rev-vdW-DF2 run on SiH3Cl adsorbed on Si-terminated NbSi2(10-12) with 13.7 × 10¹⁴ atoms/cm² of predeposited Si, in-plane cell area 1.53 nm² (remark: this method missed its lab check on clean surfaces; the layer has a lower arrangement that the search missed) finished: surface binding energy of the adsorbate, E_b (negative if bound) = -0.39 eV